formula, symmetry, system, method, remark, result
cubic Laves phase TiCo₂, -, +3.6% shear strain between [001] and [110], LDA, -, DOS within ~0.2 eV of EF 1.401 states/eV per atom
Cs2TaOBrF4, I4mm, -, PBEsol, -, volume per atom 25.7 A^3/atom
tetragonal Fr₂NbSeI₅, "I4mm, #107", -, PBEsol, -, volume per atom 40.5 A^3/atom
MgHf2Ir3, P4/mmm, -, PBEsol, -, B0 175 GPa
orthorhombic CaPdAg, "Imma, #74", on the lattice of CaPdCu, optPBE-vdW, -, DOS within ~0.2 eV of EF 0.295 states/eV per atom
KAgAcScSe4, P2/m, -, PBEsol, doubtful, directionally averaged hole effective mass (harmonic mean) 0.378 m_e
hexagonal BaLaCu₄, "P6/mmm, #191", on the lattice of BaLaZn4, r2SCAN, -, "average nearest-neighbor distance ⟨dNN⟩ 2.947 angstrom; ⟨dNN⟩ (Cu site, 7-fold coordination) 2.903 angstrom"
orthorhombic ZrSi₂ (zirconium disilicide), "Cmmm, #65", -, LDA (VWN), doubtful: it includes the strain energy of another functional's geometry, E − E(Cmcm) 103.6 meV atom⁻¹
orthorhombic ordered ZrMoAl₀.₇₅Ga₀.₂₅, "Amm2, #38", -, r2SCAN, -, lowest zone-center optical phonon frequency (negative if imaginary) 38.76 1/cm
CaNi3Al2, P6/mmm, at 2 GPa, SevenNet-l3i5 (machine-learned potential), without LO-TO splitting, ω_max(Γ) 414 1/cm
Ag2Ga2S3Se, C2, -, r2SCAN+rVV10, doubtful: it includes the strain energy of another functional's geometry, enthalpy of formation -0.62 eV per atom
post-perovskite CaPtO₃, -, -, LDA, -, enthalpy of formation -1.98 eV per atom
trigonal ordered Hf₀.₆Zr₀.₄S₁.₂Se₀.₈, "P3m1, #156", at 1 GPa, PET-OMat-S+D3(BJ) (machine-learned potential), -, volume per atom 22.2 A^3/atom
monoclinic ordered Sr₀.₅Ca₀.₅ZnTeO₅, "C2, #5", -, SevenNet-0 (machine-learned potential), -, enthalpy of formation -1.76 eV per atom
Zn3CoN, P4/mmm, -, r2SCAN, -, magnetization M 0.18 μ_B/atom
rhombohedral ordered CdS₀.₂Se₀.₆Te₀.₂, "R3m, #160", at 8 GPa, PET-OMAD-S (machine-learned potential), -, volume per atom 25.3 A^3/atom